First-principles data

tetragonal SnPbCs2BrCl5 (#123) was studied in PET-OMAD-S (machine-learned potential) (remark: doubtful: the cell and its end members may not have kept one structure), where its energy of mixing from Cs2PbSnBr6 and Cs2PbSnCl6 in the P4/mmm structure equals 0.809 meV/atom. Within PET-OMAD-S (machine-learned potential), orthorhombic SnPbCs2Br3Cl3 (#65) (remark: doubtful: the cell and its end members may not have kept one structure) is found to have an energy of mixing from Cs2PbSnBr6 and Cs2PbSnCl6 in the P4/mmm structure of 1.487 meV/atom.